Calculated properties

crystal; space group; system; theory; remark; ω_max(Γ) [cm-1]
Mg1 O2 Zn1; #141; under 5 GPa pressure; DFT (PBEsol); without LO-TO splitting; 515